According to GGA-PBEsol, a two-dimensional (2D) nanosheet of BiSbTe3 (biaxially strained in plane by +2%) has a computed minimum direct band gap of 0.974 eV.
At the r²SCAN level, SnSiGe2O8 [P-1] (under biaxial strain of +1% in the (001) plane, other dimensions fixed) shows a computed minimum direct band gap of 2.392 eV.
When AgI (wurtzite, P63mc) is measured, the band gap is 2.8 eV (300 K). At the GW (G0W0 from LDA) level, AgI [Fm-3m] shows a computed minimum direct band gap of 3.284 eV.
At the r²SCAN level, ordered ZnS0.4Te0.6 [R3m] shows a computed minimum direct band gap of 0.812 eV.